[r²SCAN] cubic RhSi [P2_13], B20 structure, in tension along [111], other stresses relaxed: volume change (at 1% tensile strain) = 0.4 %, volume change (at 2.5% tensile strain) = 0.9 %, volume change (at 5% tensile strain) = 1.9 %, volume change (at 7.5% tensile strain) = 2.8 %, volume change (at 10% tensile strain) = 3.8 %, volume change (at 12.5% tensile strain) = 4.9 %
[DD-r2SCAN] hexagonal La2O3 [P-3m1], Zr on La's site next to interstitial O, in its lowest form at each charge (remark: not checked against measurements): relaxation volume (charge +2, Fermi level at the valence band top) = 6.0 Å³, relaxation volume (charge +2, Fermi level at the conduction band bottom) = 7.0 Å³
[harmonic transition-state theory on rev-vdW-DF2] splitting of surface-bound CH3CH2CHC into surface-bound CH3CHCHC and one hydrogen adatom on the silicon/titanium-terminated (131) face of C54 TiSi2 (a-axis shortest, c-axis longest) (remark: this method missed its lab check on barriers): log10 of the forward rate constant in s⁻¹ (200 °C) = 10.4, log10 of the forward rate constant in s⁻¹ (300 °C) = 11.0, log10 of the forward rate constant in s⁻¹ (400 °C) = 11.3, log10 of the backward rate constant in s⁻¹ (300 °C, per site at unit coverages) = 10.0
[HSE06 on r2SCAN+rVV10 geometries] 180° wall with an (110) wall plane in the polar o-phase (Pca2_1) of HfO2, with the tetragonal pattern kept and the polar layers in register (remark: not checked against measurements): theoretical band gap (with the walls, on the supercell's k-mesh) = 6.08 eV, valence band edge relative to a single domain's = 0.08 eV, conduction band edge relative to a single domain's = 0.03 eV
[PBEsol on r2SCAN geometries] WC [P-6m2], Sn migration by the vacancy mechanism, on C's site, paired with a vacancy of C (remark: not checked against measurements): solute-vacancy binding energy (positive if they attract) = 0.39 eV
[HSE06] substitutional B at a Si dangling-bond site with two C and one N back bonds near the nitrided SiO2/4H-SiC(11-20) interface, 0.7 Å into the 4H-SiC from interface 1 (remark: one site in one model; shallow levels aren't counted): stable charge across the gap of 4H-SiC = 0.00 e
[r2SCAN+rVV10] initially bare In0.5Ga0.5As(110), after adsorbing 8.2 Cl per nm², 1.46 nm² cell (remark: a rebuilt layer, which a real surface needn't reach; the alloy is an ordered stand-in): mean Bader charge before the modification (lifted surface In bonded to 3 Cl of the added atoms) = 0.74 e, mean Bader charge after the modification (lifted surface In bonded to 3 Cl of the added atoms) = 1.34 e, mean length of the intact back bonds to As before the modification (lifted surface In bonded to 3 Cl of the added atoms) = 2.603 Å, mean length of the intact back bonds to As after the modification (lifted surface In bonded to 3 Cl of the added atoms) = 2.575 Å
[r2SCAN on r2SCAN+rVV10 geometries] 2H-MoTe2 (space group P63/mmc) with Ta replacing 4.17% of the Mo atoms (5.4×10²⁰ cm⁻³), bulk layered crystal, periodic array of neutral dopants, at the undoped r2SCAN+rVV10 lattice, no spin-orbit coupling (remark: not checked against measurements): band velocity relative to the undoped band's (corrected for the array's band folding, at the Fermi surface) = 0.91, spectral weight kept by the unfolded band (at the Fermi surface) = 78 %, share of the band on Ta (at the Fermi surface) = 4.8 %, share of the band on the replaced atom before doping (at the Fermi surface) = 2.9 %